According to PBEsol, 6-atom Ti cluster on the Ti(0001) surface (most favorable adsorption geometry found, cluster unreacted with the surface) (remark: the same calculation in r2SCAN+rVV10 missed its lab check; the program warned about an electronic state; the slab's magnetism may be an artefact) has a binding energy per atom against isolated adatoms (positive if bound) of 0.45 eV, an energy to detach one atom as an isolated adatom of 0.60 eV, an energy per atom relative to the bulk metal of 0.29 eV, a binding energy per atom against free atoms (positive if bound) of 5.53 eV, an energy to split into adsorbed clusters of 4 and 2 atoms of 0.92 eV and an energy to split into adsorbed clusters of 3 and 3 atoms of 0.25 eV.
According to a collision-limit estimate on CCSD(T)//PBE0-D3(BJ), the gas-phase reaction NbEtCl4 → NbCl4 + Et (remark: not checked against measurements) has a log10 of an upper bound on the high-pressure rate constant in s⁻¹ (200 °C) of 2.0, a log10 of an upper bound on the high-pressure rate constant in s⁻¹ (300 °C) of 5.1 and a log10 of an upper bound on the high-pressure rate constant in s⁻¹ (400 °C) of 7.2.
At the harmonic transition-state theory on optB88-vdW//rev-vdW-DF2 level, the elementary step CHOH* → COH* + H* at the Ni/Si-terminated (111) surface of NiSi (remark: the same calculation in rev-vdW-DF2 missed its lab check on barriers) shows a log10 of the forward rate constant in s⁻¹ (200 °C) of 4.3, a log10 of the forward rate constant in s⁻¹ (300 °C) of 5.9, a log10 of the forward rate constant in s⁻¹ (400 °C) of 7.1 and a log10 of the backward rate constant in s⁻¹ (300 °C, per site at unit coverages) of 6.0.
According to binary-encounter-Bethe (BEB) theory on Hartree-Fock orbitals with an ωB97M-V threshold, gaseous TaCl2(NH2) (name: amidodichlorotantalum) (remark: not checked against measurements; Hartree-Fock's electronic state may differ from DFT's; a ground state's spin is unsure; spin-contaminated) has a total electron-impact ionization cross section at 8 eV of 0.116 Å², a total electron-impact ionization cross section at 10 eV of 0.628 Å², a total electron-impact ionization cross section at 12 eV of 1.12 Å², a total electron-impact ionization cross section at 15 eV of 2.66 Å², a total electron-impact ionization cross section at 20 eV of 5.91 Å² and a total electron-impact ionization cross section at 30 eV of 9.99 Å².
At the rev-vdW-DF2 level, the elementary step Al(N(CH3)2)3* + TiF4* → Al(N(CH3)2)3F* + TiF3* over Al3Ti(110) with Al termination (remark: this method puts whole depositions too far uphill) shows a reaction energy (each species adsorbed separately) of 0.83 eV.
According to PBEsol, N migration by the vacancy mechanism in β-Ga2O3 [C2/m] (path: the lowest for long-range travel along one line, on O's site, paired with a vacancy of O, charge -1) (remark: not checked against measurements) has a migration barrier of 3.37 eV.
At the rev-vdW-DF2 level, CHCO adsorbed on Ru(0001) shows a net Bader charge on the adsorbate of -0.84 e, a work function change on adsorption (one adsorbate per 1.02 nm²) of -0.04 eV and a highest harmonic wavenumber of the adsorbate of 3013 cm-1.
At the rev-vdW-DF2 level, the reaction MoF4* → MoF3* + F* on Mo/N-terminated β-Mo2N(001) shows a Mo-F distance in the transition state (breaking bond) of 3.35 Å, a magnitude of the transition state's imaginary frequency (rigid slab) of 42 cm-1, a net Bader charge on the adsorbate in the transition state of -1.40 e and a zero-point correction to the forward barrier of -0.02 eV.